DFT results

DFT-r2SCAN gives the (111) surface of MnSb3 (Im-3) a surface energy of 0.58 J/m2.